Simulation summary

r2SCAN + Landauer transport gives Co at the Σ9 (114)[1-10] symmetric tilt grain boundary in fcc Rh (substituting for Rh, 3.26 solute atoms per nm²) (remark: this method missed its lab check on pure metals' clean boundaries; the functionals differ widely on the added resistance; what a magnetic solute adds depends strongly on the functional; may not be converged) a spin-up resistance-area product of 0.935 fΩ m² and a specific resistance of the spin-down channel of 0.956 fΩ m².
r2SCAN molecular dynamics predicts that the recoil ejection of MoF2 from the surface of initially clean Mo(110) surface with F at a coverage of 4.8 × 10¹⁴ cm⁻² (MoF2 with its shared ligands kicked outward normal to the surface, its Mo bonded to 10 surface Mo atoms and its F atoms making 4 bonds to surface Mo, Mo 1.37 Å under the uppermost atom, 0.84 nm², 0 K, one run at 10.04 eV recoil) has a largest slab-atom displacement at the moment the ejected MoF2 comes clear of 0.21 Å.
r2SCAN+rVV10 gives the NbOI2-type HfOBr2 monolayer (structural relaxation initialized in a polar state) (remark: not checked against measurements; it has no polar well; another form is lower than the polar one) a valence-band maximum (VBM) at Γ vs. vacuum above the slab of -7.055 eV and a CBM energy at the Γ point referenced to the top-surface vacuum level of -4.367 eV.
r2SCAN meta-GGA predicts that a Ga atom (bonded to 4 O; 3.62 Å from the defect) at interstitial H (charge +1; as a hydroxyl; nearest metals Ga at 2.4 Å, Zn at 2.5 Å, Zn at 2.5 Å, Zn at 2.7 Å and Zn at 2.7 Å) in gallium zinc oxide (amorphous, 1 Ga per 2 Zn) (remark: not checked against measurements; a learned potential made the glass; includes a lasting rearrangement of the glass; without the cell's charged background, about 0.2 eV higher per unit of positive charge; with the core hole its sign may differ) has an initial-state Ga 1s core-level binding energy shift relative to the Ga average in the defect-free film of 0.59 eV and an initial-state Ga 1s core-level binding energy shift relative to the same atom in the defect-free structure of 0.08 eV.
r2SCAN meta-GGA predicts that the F-vacancy pair (F_C–V_C) in 4H-carborundum in P63mc, hexagonal (hexagonal and quasi-cubic C sites, net spin 1 μB at charge +2 and 0 μB at charge +1, metastable configuration at charge +2) (remark: it has rearranged away from the named sites; such barriers missed their lab check, and real ones can be far lower) has an activation barrier for capture of an electron at charge +2, Marcus model of 1.28 eV, a classical hole capture barrier at charge +1 from the configuration coordinate diagram of 0.01 eV and an activation barrier for capture of a hole at charge +1, Marcus model of 0.01 eV.
HSE06-D3(BJ)//r2SCAN+rVV10 gives the reaction In* + CH3OH(g) → In(OCH3)* + H* (on O) at a top In atom (originally bonded to 5 O) on bare bixbyite In2O3(111) (1.78 nm² cell) (remark: not checked against measurements; a state may be metastable) a reaction energy ΔE for taking up the ligand of -1.45 eV.
r2SCAN with semicore states predicts that a Zn atom (bonded to 4 O at 1.98 to 2.08 Å) in indium zinc oxide (amorphous, 1 In per 3 Zn) (defect-free quenched configuration #6) (remark: such values missed their lab check; a learned potential made the glass) has a ⁶⁷Zn NMR quadrupolar coupling parameter C_Q of 22.4 MHz.
HSE06 hybrid DFT predicts that a germanium vacancy (V_Ge) in the vicinity of the Ge(001)-HfO2 interface (4-fold Ge-coordinated site in Ge, 1.8 Å away from interface 1, where the upper Ge(001) face meets HfO2) (remark: one site in one model) has a net spin polarization N↑ − N↓ in charge state +1 of 1 μB, a minimum germanium–germanium separation across the vacancy in the +1 charge state of 3.02 Å and a largest atomic Hirshfeld spin population, on Ge, charge state +1 of 0.24 μB.
optB88-vdW//rev-vdW-DF2 predicts that the reaction chd* → cyclo[CH2CHCHCHCHCH]* + H* on Ru(0001) precovered with 1.3 cod per nm² (1.59 nm² cell, chd: 1,3-cyclohexadiene, cod: 1,5-cyclooctadiene) (remark: the same calculation in rev-vdW-DF2 missed its lab check on clean surfaces' barriers; any barrier to entering the layer is left out) has an ETS relative to the gas-phase reactant of -1.87 eV.
r2SCAN+rVV10 gives a surface O atom (bonded to H and 2 La, and to C of the adsorbate; donating an H bond to O; 0.1 Å above the adsorbate-free surface's top heavy atom) beside intact adsorbed HCOOH on hexagonal La2O3(0001) hydroxylated to 10.0 OH groups/nm² (adsorbate coverage of 0.83 per nm²) (remark: one of several forms of this termination; the surface is metastable, as it has a lower form; at best metastable, as a reacted form is lower; a bond of the surface opens) a bonded O–H distance of 0.98 Å, a shortest O–La bond of 2.84 Å, a d_max(O–La) of 2.88 Å, an O–C bond length to the adsorbate of 1.51 Å and a length of the hydrogen bond donated to oxygen, measured between H and the acceptor of 2.02 Å.
LAK on r2SCAN geometries gives a Ga atom (bonded to 4 O; to 5 O without the defect; 3.45 Å from the defect) at interstitial H (charge -1; as a hydroxyl; nearest metals Ga at 2.4 Å, Ga at 2.5 Å, Ga at 2.8 Å, Ga at 3.0 Å and Ga at 3.0 Å) in amorphous Ga2O3 (remark: such values missed their lab check; a learned potential made the glass; metals trap two of the electrons; includes a lasting rearrangement of the glass) a ⁷¹Ga C_Q of 21.9 MHz.
RPBE-D3//r2SCAN+rVV10 gives MgCp2 adsorbed on bare Cu2O(111) (undissociated, 0.81 molecules/nm²) (remark: not checked against measurements; partly dissociated, with a bond stretched by over 18%; a bond of the surface opens) an adsorption energy (negative if bound) of -3.12 eV.
r2SCAN meta-GGA gives an O atom (bonded to 3 Ga; 3.69 Å from the defect) (the higher in coupling of 2 such) at interstitial H (charge +1; as a hydroxyl; nearest metals Zn at 2.3 Å, Ga at 2.4 Å, Zn at 2.5 Å, Ga at 2.7 Å and Ga at 3.2 Å) in gallium zinc oxide (amorphous, 2 Ga per 1 Zn) (remark: such values missed their lab check; a learned potential made the glass; includes a lasting rearrangement of the glass) a ¹⁷O QCC (C_Q) of 5.64 MHz and a quadrupolar asymmetry of 0.38.
RPBE gives Mn substituting for Ni at the coincidence interface of Si-terminated NiSi2(111) with Ti-terminated TiN(111) (one solute atom per 0.88 nm², matched at 7:12 surface cells, rotated by 10.9°, TiN strained by -2.8% and -2.8%) (remark: not checked against measurements; an idealized interface, with no sites tried inside the TiN) a ΔE_seg for the lowest-energy segregation site, bulk NiSi2 substitutional reference (negative = attractive) of 0.29 eV.
r2SCAN + transition-state theory with a kT/h prefactor predicts that Si dangling bond with two Si and one O back bonds near the Si(001)/HfSiO4 interface (0.7 Å into the Si from interface 1, the upper (001) face of Si against HfSiO4, total charge 0, reaction: Si-H + HF → Si-F + H2) (remark: one path at one site in one model; not checked against measurements) has a log10(k_forward [s⁻¹]), ZPE included, at 125 °C of 8.3, a log10(k_forward [s⁻¹]), ZPE included, at 400 °C of 10.4, a base-10 logarithm of the reverse rate constant (s⁻¹) including zero-point energy at 125 °C of -5.8 and a base-10 logarithm of the reverse rate constant (s⁻¹) including zero-point energy at 400 °C of 2.1.
HSE06 + transition-state theory with a kT/h prefactor gives a regular N atom near the interface of Si4O5N2 on Si(001) (0.6 Å into the Si from interface 1, total charge +1, reaction: H in a bond of the channel → H on the interface's N) (remark: one path at one site in one model; not checked against measurements) a log10(k_forward [s⁻¹]), ZPE included, at 125 °C of -3.8 and a log10(k_forward [s⁻¹]), ZPE included, at 400 °C of 3.3.
r2SCAN on r2SCAN+rVV10 geometries predicts that a C atom (in CO; bonded to O, and to 3 Cu of the surface; one of 2 alike) of the adsorbed product of the step W(CO)5* → W(CO)4* + CO* (earlier: W(CO)6 dissociates at its bond to CO) on bare Cu(111) (coverage 1.14 per nm²) (remark: the product may have lower forms) has a Bader charge on C in the ground state of 0.74 e, a Bader atomic charge q(C) in the core-hole final state, hole charge counted of 0.04 e and a number of electrons gained by the adsorbate on core-hole formation from Bader analysis, which overestimates the charge transfer of 1.16.
r2SCAN meta-GGA predicts that cadmium(II) telluride (CdTe) in F-43m, cubic (under [221] uniaxial tensile stress) has a lateral strain normal to both the tensile axis and [1-10] at 1% elongation of -0.5 %, a lateral strain normal to both the tensile axis and [1-10] at 2.5% elongation of -1.4 %, a lateral strain normal to both the tensile axis and [1-10] at 5% elongation of -2.9 %, a lateral strain normal to both the tensile axis and [1-10] at 7.5% elongation of -4.4 %, a lateral strain normal to both the tensile axis and [1-10] at 10% elongation of -6.0 % and a lateral strain normal to both the tensile axis and [1-10] at 12.5% elongation of -7.9 %.
RPBE//r2SCAN+rVV10 gives the etch step (*N)2SiF2 + H(g) → (*N)SiF2• + *NH (H• breaking the Si-N back bond, from the N side; once the site has reacted with 1 HF) on amorphous Si3N4 surface with 4.3 F/nm² and 4.3 NH/nm² (Si–F = 1.58/1.58 Å and Si–N = 1.72/1.74 Å for one Si of the site before scission of its 1.74 Å bond, 1.16 nm² supercell) (remark: r2SCAN+rVV10 missed its lab check on barriers; a lower path may exist; its edge-sharing tetrahedra may be unusually reactive; one patch of a glass that a learned potential made; one site of one small amorphous model; semilocal DFT tends to lower or remove radicals' barriers; the surface is metastable, as it has a lower form) an activation energy Ea with respect to the adsorbed reactant state of 1.09 eV, an energy of the transition state with respect to the infinitely separated reactants of 1.18 eV, a reverse activation barrier of 1.72 eV and an effective barrier (largest energy rise from an earlier to a later state along the pathway) of 1.18 eV.
harmonic transition-state theory on RPBE//rev-vdW-DF2 predicts that the reaction Zn(C2H5)2* → Zn(C2H5)* + C2H5* on Ni(111) (remark: it probably has a faster way to split; no saddle, as the path falls straight to the products; the reactant is unbound in this method, so this means little) has a log10 of the forward rate constant in s⁻¹ at 200 °C of 10.4, a log10 of the forward rate constant in s⁻¹ at 300 °C of 10.7 and a log10 of the forward rate constant in s⁻¹ at 400 °C of 10.8.
r2SCAN meta-GGA gives a Ga atom (with a share of the trapped electrons; neighbours O at 1.87, 2.02 and 2.03 Å; nearest metal Zn at 2.43 Å; 2.48 Å from the defect) at interstitial H (charge -1; as a hydroxyl; nearest metals Ga at 2.5 Å, Zn at 2.5 Å, Zn at 2.6 Å, Ga at 2.7 Å and In at 2.9 Å) in non-crystalline In–Ga–Zn oxide with [In]:[Ga]:[Zn] = 1:3:2 (remark: not checked against measurements; a learned potential made the glass; metals trap two of the electrons, and in HSE06 such forms are almost never as stable as charge +1; includes a lasting rearrangement of the glass; without the cell's charged background, about 0.2 eV higher per unit of positive charge; with the core hole its sign may differ) an initial-state Ga 1s core-level binding energy shift relative to the Ga average in the defect-free film of -0.02 eV and an initial-state Ga 1s core-level binding energy shift relative to the same atom in the defect-free structure of -0.24 eV.
LAK ΔSCF on r2SCAN geometries predicts that a Ga atom (with a share of the trapped electrons; neighbours O at 1.86, 1.88 and 1.90 Å; nearest metal In at 2.50 Å; 2.56 Å from the defect) at interstitial H (charge -1; as a hydroxyl; nearest metals Ga at 2.3 Å, Ga at 2.4 Å, Ga at 2.6 Å, Ga at 3.0 Å and In at 3.3 Å) in indium gallium oxide (amorphous, 1 In per 2 Ga) (remark: not checked against measurements; a learned potential made the glass; metals trap two of the electrons, and in HSE06 such forms are almost never as stable as charge +1; without the cell's charged background, about 0.2 eV higher per unit of positive charge) has a Ga 2p core-level binding energy shift relative to the Ga average in the defect-free film of -0.22 eV.
r2SCAN+rVV10//rev-vdW-DF2 predicts that solid Cr(thd)3 (disordered molecular solid treated as ordered, C2/c symmetry, primitive cell of 4 formula units, packing assumed from the corresponding scandium compound) (remark: the same calculation in rev-vdW-DF2 missed its lab check on differences between like compounds) has a static-lattice sublimation energy of 155.6 kJ mol⁻¹ and an approximate solid-to-gas enthalpy change at 298 K (static energy change − 2RT) of 150.6 kJ mol⁻¹.
r2SCAN on HSE06 geometries predicts that Rh on the Al site (Rh_Al) in corundum (aluminum(III) oxide) (charge -3, spin 1/2, about C1 symmetry, nucleus: O with 3 Al at 1.81 to 1.83 Å and 1 Rh at 2.05 Å, 2.05 Å from the atom with the most spin) (remark: this charge is never the stable one; in a test radical the isotropic part was over 25% off the all-electron value) has a ¹⁷O hyperfine coupling (Axx + Ayy + Azz)/3 of -6.13 MHz and an anisotropic part b of the ¹⁷O hyperfine interaction (A∥ = a_iso + 2b) of -5.87 MHz.